Computed values

Formula  Space group  Method  Remark  Average high-frequency dielectric constant  Zero-frequency electronic refractive index (directional average)
Be1 Cd1 P4 Sn2  I4̄  r2SCAN+D3(BJ)  doubtful  10.29  3.207
Al1 In1 N4 Sc2  Cm  PBE  -  8.778  2.963
Be2ZnCdSe3Te  Pmm2  PBE  doubtful  7.311  2.704
thallium lead triiodide (TlPbI₃)  Cmcm  r2SCAN  -  5.877  2.424